DFT results

- scission of surface-bound Ir(PF3)3 into surface-bound Ir(PF3)2 and PF3 on the Al/Ir termination of IrAl(110): optB88-vdW//rev-vdW-DF2 (remark: the same calculation in rev-vdW-DF2 missed its lab check; a lower path, on which other bonds change too, may exist) E_a from the adsorbed reactant 0.65 eV
- the reaction CNH2* → CNH* + H* on Al-terminated RuAl(100): rev-vdW-DF2 (remark: this method missed its lab check) E_a from the adsorbed reactant 0.86 eV
- reaction Ti(cyclo[CCHCHCHCHCH])* → Ti* + cyclo[CCHCHCHCHCH]* on Si-terminated C49-TiSi2(021) (axes a < c < b): r²SCAN+rVV10//rev-vdW-DF2 (remark: the same calculation in rev-vdW-DF2 missed its lab check) E_a from the adsorbed reactant 2.14 eV
- loss of one H atom from adsorbed CH3C(CH)(CH3)NH2 to the Co(0001) surface, leaving CH3C(C)(CH3)NH2* and H*: r²SCAN+rVV10//rev-vdW-DF2 (remark: the same calculation in rev-vdW-DF2 missed its lab check) E_a from the adsorbed reactant 0.49 eV
- AlH2(N(CH3)3)* → AlH(N(CH3)3)* + H* on Al/Rh-terminated RhAl(110): optB88-vdW//rev-vdW-DF2 (remark: the same calculation in rev-vdW-DF2 missed its lab check) E_a from the adsorbed reactant 0.09 eV
- c-[C(C)CCC(C)CHCH]* → CCCHCHC(C)CC* on Ru(10-15): rev-vdW-DF2 (remark: this method missed its lab check) E_a from the adsorbed reactant 1.17 eV
- NH* → H* + N* on NH-precovered Ir(111) (5.8 NH/nm²), 1.03 nm² of surface per periodic cell: RPBE//rev-vdW-DF2 (remark: the layer rearranges into a higher form than its reference, and a lower one may exist) E_a from the adsorbed reactant 0.98 eV, E_TS − E(separately adsorbed products) 0.97 eV, transition-state destabilisation relative to the clean surface, both energies referenced to the gas (positive = less stable) 0.72 eV
- surface reaction SiC* → C* + Si* over the Al-terminated (110) plane of Al3Ta: optB88-vdW//rev-vdW-DF2 (remark: the same calculation in rev-vdW-DF2 missed its lab check; the top lies below the separated reactants or products) E_a from the adsorbed reactant 1.30 eV